[r2SCAN+rVV10] bare Ru(0001) surface, reaction AlMe2(OiPr) → AlMe(OiPr)* + Me* (AlMe2(OiPr) = isopropoxodimethylaluminium) at a full inhibitor layer of acetylacetone (enol) (bound by Hacac → C5H7O2* + ½ H2; 2.5 per nm²), surface cell area 1.57 nm² (remark: the inhibitors move aside, over an unknown barrier): Al–C distance of the forming or breaking bond in the activated complex = 3.17 Å, Al–Ru distance of the forming or breaking bond in the activated complex = 2.91 Å, C–Ru distance of the forming or breaking bond in the activated complex = 2.34 Å